First-principles data

With HSE06 on r2SCAN geometries, we obtain for a single interstitial Mo atom in a-HfAl$_2$O$_5$ (net charge 0, mean of the cells) (remark: not checked against measurements; a learned potential made the glass; a saddle is unconfirmed; a lower path may be missing) an activation barrier for moving 10 Å from the ground-state site of 3.35 eV.

With r2SCAN+rVV10 on r2SCAN geometries, we obtain for an extra Ag atom in amorphous SiO2 (charge 0, mean over cells) (remark: not checked against measurements; a learned potential made the glass) an activation barrier for moving 10 Å from the ground-state site of 0.67 eV.